GGA-PBEsol predicts that ZrO2 (polar orthorhombic Pca2₁) doped with Sc on 6.25% of the cation sublattice and charge-balanced by vacancies on 1.56% of O sites ((111) film at -3% biaxial strain, one quasi-random Zr30Sc2O63 cell, uniform polarization reversal with the polar and spacer layers swapping roles) (remark: not checked against measurements) has a transition-state energy for polarization switching, relative to the initial polar state of 32.7 meV per formula unit, an energy offset of the reversed-polarization state from the starting state, without dopant migration of 20.9 meV per formula unit and a half the switched polarization along c of 56.6 μC cm⁻².
GGA-PBEsol predicts that polar orthorhombic (Pca21) Hf0.5Zr0.5O2 with Ga on 6.25% of the cation sites and compensating vacancies on 1.56% of the O sites ((001) film at 0% biaxial strain, one quasi-random Hf15Zr15Ga2O63 cell, uniform polarization reversal through the tetragonal structure) (remark: not checked against measurements) has a transition-state energy for polarization switching, relative to the initial polar state of 42.9 meV per formula unit, an energy offset of the reversed-polarization state from the starting state, without dopant migration of 32.8 meV per formula unit and a half the switched polarization along c of 46.0 μC cm⁻².
DFT-LDA predicts that HfO2, polar orthorhombic phase (Pca21) ((011) film at 0% biaxial strain, uniform polarization reversal with oxygen crossing the cation planes, through Pbcm) (remark: not checked against measurements) has a transition-state energy for polarization switching, relative to the initial polar state of 170.4 meV per formula unit and a half the switched polarization along c of 67.4 μC cm⁻².
DFT-LDA gives wurtzite AlN with 16.7% Gd on the cation sublattice (stress-free, one quasi-random Al40Gd8N48 cell, lowest unconstrained path found for polarization reversal in 48 formula units) (remark: not checked against measurements) a transition-state energy for polarization switching, relative to the initial polar state of 64.6 meV per formula unit.
r²SCAN predicts that polar orthorhombic (Pca21) Hf0.5Zr0.5O2 with Ti on 6.25% of the cation sites ((111) film at -2% biaxial strain, one quasi-random Hf15Zr15Ti2O64 cell, uniform polarization reversal with the polar and spacer layers swapping roles) (remark: not checked against measurements) has a transition-state energy for polarization switching, relative to the initial polar state of 41.7 meV per formula unit, an energy offset of the reversed-polarization state from the starting state, without dopant migration of -0.2 meV per formula unit and a half the switched polarization along c of 56.4 μC cm⁻².
DFT-LDA gives wurtzite Al0.75Sc0.25N with 16.7% Ga on the cation sublattice ((0001) film at +2% biaxial strain, one quasi-random Al28Sc12Ga8N48 cell, lowest unconstrained path found for polarization reversal in 48 formula units) (remark: not checked against measurements) a transition-state energy for polarization switching, relative to the initial polar state of 62.5 meV per formula unit.
r²SCAN gives Ga- and Ta-codoped o-ZrO2 (Pca2₁), Ga at 6.25% and Ta at 6.25% of the cation sublattice (stress-free, one quasi-random Zr28Ga2Ta2O64 cell, uniform polarization reversal with the polar and spacer layers swapping roles) (remark: not checked against measurements; another path to the same state is lower) a transition-state energy for polarization switching, relative to the initial polar state of 42.0 meV per formula unit.
HSE06 on r2SCAN+rVV10 geometries gives wurtzite AlN with Hf on 8.33% of the cation sites and C on 8.33% of the anion sites (stress-free, one quasi-random Al44Hf4C4N44 cell, lowest unconstrained path found for polarization reversal in 48 formula units) (remark: not checked against measurements) a transition-state energy for polarization switching, relative to the initial polar state of 84.9 meV per formula unit.
HSE06 on r2SCAN+rVV10 geometries gives wurtzite GaN with 8.33% La on the cation sublattice ((0001) film at -3% biaxial strain, one quasi-random Ga44La4N48 cell, uniform polarization reversal through the layered hexagonal structure) (remark: not checked against measurements) a transition-state energy for polarization switching, relative to the initial polar state of 536.6 meV per formula unit.
HSE06 on r2SCAN+rVV10 geometries gives Hf0.5Zr0.5O2 (polar orthorhombic Pca2₁) doped with Sc on 6.25% of the cation sublattice and charge-balanced by vacancies on 1.56% of O sites ((001) film at -1% biaxial strain, one quasi-random Hf15Zr15Sc2O63 cell, uniform polarization reversal with the polar and spacer layers swapping roles) (remark: not checked against measurements) a transition-state energy for polarization switching, relative to the initial polar state of 52.1 meV per formula unit.
DFT-LDA gives wurtzite GaN with Sc on 25% of the cation sites, with the dopants filling adjacent basal planes in turn (stress-free, Ga36Sc12N48 cell, uniform polarization reversal through the layered hexagonal structure) (remark: not checked against measurements) a transition-state energy for polarization switching, relative to the initial polar state of 299.2 meV per formula unit and an energy offset of the reversed-polarization state from the starting state, without dopant migration of 0.0 meV per formula unit.
r2SCAN+rVV10 gives the polar Pca2₁ phase of Hf0.5Zr0.5O2 doped with N on 6.25% of anion sites and compensated by vacancies on 3.12% of O sites (stress-free, one quasi-random Hf16Zr16O58N4 cell, uniform polarization reversal with the polar and spacer layers swapping roles) (remark: not checked against measurements) a transition-state energy for polarization switching, relative to the initial polar state of 46.9 meV per formula unit, an energy offset of the reversed-polarization state from the starting state, without dopant migration of 40.2 meV per formula unit and a half the switched polarization along c of 45.4 μC cm⁻².
HSE06 on r2SCAN+rVV10 geometries gives Hf0.5Zr0.5O2 (polar orthorhombic Pca2₁) doped with La on 6.25% of the cation sublattice and charge-balanced by vacancies on 1.56% of O sites ((111) film at +1% biaxial strain, one quasi-random Hf15Zr15La2O63 cell, lowest unconstrained path found for polarization reversal in 32 formula units) (remark: not checked against measurements; may be too low) a transition-state energy for polarization switching, relative to the initial polar state of 28.4 meV per formula unit.
r2SCAN+rVV10 gives polar orthorhombic (Pca21) Hf0.5Zr0.5O2 with Al on 6.25% of the cation sites, Y on 6.25% of the cation sites and compensating vacancies on 3.12% of the O sites (stress-free, one quasi-random Hf14Zr14Al2Y2O62 cell, uniform polarization reversal with oxygen crossing the cation planes, through Pbcm) (remark: not checked against measurements) a transition-state energy for polarization switching, relative to the initial polar state of 147.4 meV per formula unit, an energy offset of the reversed-polarization state from the starting state, without dopant migration of 7.6 meV per formula unit and a half the switched polarization along c of 77.6 μC cm⁻².
DFT-LDA gives polar orthorhombic (Pca21) ZrO2 with Sn on 6.25% of the cation sites and uncompensated vacancies on 3.12% of the O sites (stress-free, one quasi-random Zr30Sn2O62 cell, uniform polarization reversal with oxygen crossing the cation planes, through Pbcm) (remark: not checked against measurements) a transition-state energy for polarization switching, relative to the initial polar state of 112.0 meV per formula unit, an energy offset of the reversed-polarization state from the starting state, without dopant migration of 0.0 meV per formula unit and a half the switched polarization along c of 65.0 μC cm⁻².
DFT-LDA predicts that wurtzite Al0.75Sc0.25N with 8.33% Y on the cation sublattice (stress-free, one quasi-random Al32Sc12Y4N48 cell, uniform polarization reversal through the layered hexagonal structure) (remark: not checked against measurements) has a transition-state energy for polarization switching, relative to the initial polar state of 84.1 meV per formula unit and an energy offset of the reversed-polarization state from the starting state, without dopant migration of 13.7 meV per formula unit.